LDA predicts that neutral antisite S on the W sublattice (site 1 of 2) in TaW2MoS8 (tantalum tungsten molybdenum sulfide) [P1] (24-atom supercell, elemental reference states) (remark: doubtful: it includes the strain energy of another functional's geometry) has a formation energy of 4.43 eV. HSE06 gives neutral antisite Ta on the W sublattice in Ta2WTiC4 (tantalum tungsten titanium carbide) [Cmmm] (32-atom supercell, elemental reference states) (remark: doubtful: it includes the strain energy of another functional's geometry) a formation energy of -1.91 eV. r²SCAN predicts that a neutral Ti vacancy (site 2 of 3) in Ti3PtSi4 [Pm] (32-atom cell, from the pure elements) has a formation energy of 1.90 eV. LDA gives neutral antisite C on the Si sublattice (site 3 of 3) in C3Si2Zr [Pmm2] (24-atom supercell, elemental reference states) (remark: doubtful: it includes the strain energy of another functional's geometry) a formation energy of 5.15 eV. r²SCAN gives neutral antisite Hf on the Ta sublattice (next to 4 Hf, 4 Si and 7 Ta) in HfTa3Si2 (hafnium tantalum silicide) [Fmm2] (36-atom supercell, elemental reference states) a formation energy of -0.24 eV. r2SCAN+SOC predicts that a neutral Te vacancy (3-fold site) in LaZrTe3 (lanthanum zirconium telluride) [C2/m] (30-atom supercell, elemental reference states) (remark: doubtful: it includes the strain energy of another functional's geometry) has a formation energy of 3.67 eV. PBEsol predicts that a neutral Ba-on-Zn antisite in BaZnCr2O8 [R-3] (48-atom cell, from the pure elements) has a formation energy of -2.80 eV. r²SCAN gives a neutral Sc vacancy in ScBiO3 (scandium bismuth oxide) [R-3] (30-atom supercell, elemental reference states) a formation energy of 10.40 eV. r²SCAN gives a neutral Nb vacancy in NbAuAl [I4mm] (27-atom cell, from the pure elements) a formation energy of 1.57 eV. rVV10 gives a neutral Se vacancy (site 3 of 3) in HfPt4S4Se6 [C2/m] (30-atom supercell, elemental reference states) a formation energy of 1.83 eV. r²SCAN gives a neutral In vacancy in AlInNSb [P3m1] (36-atom supercell, elemental reference states) a formation energy of 1.08 eV. PBEsol predicts that a neutral Ir vacancy in IrCoNi2Al4 intermetallic [R-3m] (32-atom supercell, elemental reference states) has a formation energy of 1.41 eV. optB86b-vdW gives a neutral Au vacancy (next to 8 Al and 3 Au) in CoAu3Al6 intermetallic [P3m1] (40-atom supercell, elemental reference states) (remark: doubtful: it includes the strain energy of another functional's geometry) a formation energy of 1.13 eV. r²SCAN gives a neutral N vacancy (next to 4 In) in ordered In0.8Ga0.2N [Imm2] (30-atom supercell, elemental reference states) a formation energy of 1.75 eV. vdW-DF-cx predicts that a neutral Sr vacancy in LiSrP [P4/nmm] (24-atom cell, from the pure elements) (remark: doubtful: it includes the strain energy of another functional's geometry) has a formation energy of 3.92 eV. PET-MAD-S 1.6 (machine-learned potential) predicts that neutral antisite Ru on the Nb sublattice in NbRuGe (niobium ruthenium germanide) [P-6m2] (36-atom supercell, elemental reference states) has a formation energy of 1.40 eV. PET-OMAD-S (machine-learned potential) predicts that neutral antisite Te on the Ca sublattice in Ca3LaY3Te8 (calcium lanthanum yttrium telluride) [R-3m] (30-atom supercell, elemental reference states) (remark: doubtful: the cell, or its vacuum, may be too small for this result) has a formation energy of 2.63 eV. HSE06 predicts that a neutral Rh vacancy in Y2RhSi2 (yttrium rhodium silicide) [C2/m] (30-atom supercell, elemental reference states) (remark: doubtful: it includes the strain energy of another functional's geometry) has a formation energy of 3.23 eV. MACE-MPA-0 (machine-learned potential) gives a neutral Hf vacancy (site 1 of 2) in GeHf2O8Ti [Pmmm] (36-atom supercell, elemental reference states) a formation energy of 14.99 eV. r²SCAN gives a neutral As vacancy in NaScAs2O7 [C2] (33-atom cell, from the pure elements) a formation energy of 9.25 eV. r²SCAN predicts that a neutral Se vacancy (5-fold site) in BHf3Se3 [P21/m] (28-atom supercell, elemental reference states) has a formation energy of 4.01 eV. r²SCAN predicts that neutral antisite C on the Co sublattice in LaCoC (lanthanum cobalt carbide) [P42/mmc] (24-atom supercell, elemental reference states) (remark: doubtful) has a formation energy of -0.25 eV. r2SCAN+D3(BJ)+SOC gives a neutral H interstitial in Sc8As3Te3Se [R-3m] (30-atom cell, from the pure elements) (remark: doubtful: it includes the strain energy of another functional's geometry) a formation energy of -0.68 eV. PET-MAD-S 1.6 (machine-learned potential) gives a neutral Ag vacancy in Ba6AgN [R-3] (32-atom cell, from the pure elements) a formation energy of 0.26 eV. HSE06 gives neutral antisite Ga on the Ag sublattice in BaAgGa3 intermetallic [I4mm] (25-atom supercell, elemental reference states) (remark: doubtful: it includes the strain energy of another functional's geometry) a formation energy of -0.54 eV. PBEsol gives a neutral N vacancy (site 2 of 4) in Al3Ga2N4P [R3m] (30-atom supercell, elemental reference states) (remark: doubtful: it relaxed to a cell whose proportions differ from the given one's by over 8%) a formation energy of 2.80 eV. r²SCAN predicts that the neutral F interstitial in CGe15 [P1] (supercell of 32 atoms, under carbon-rich conditions) has a formation energy of -1.55 eV. PBEsol predicts that a neutral Zr vacancy in LaZrPd6 intermetallic [P4/mmm] (32-atom supercell, elemental reference states) has a formation energy of 5.13 eV. PBEsol predicts that a neutral Ga vacancy (site 3 of 6) in ordered Ga0.75Al0.25P0.625As0.375 [Pm] (32-atom supercell, elemental reference states) has a formation energy of 3.31 eV. HSE06 gives a neutral Sn interstitial in Ge8SiSn3 [Cm] (36-atom supercell, elemental reference states) (remark: doubtful: it includes the strain energy of another functional's geometry) a formation energy of 3.40 eV. PET-OMat-S (machine-learned potential) gives a neutral Al vacancy (site 1 of 3) in Al3As5Ga3P [P1] (24-atom supercell, elemental reference states) a formation energy of 4.01 eV. TPSS predicts that a neutral S vacancy (site 5 of 10) in Hf3ZrTaS10 (hafnium zirconium tantalum sulfide) [P3m1] (45-atom supercell, elemental reference states) (remark: doubtful: it includes the strain energy of another functional's geometry) has a formation energy of 3.28 eV.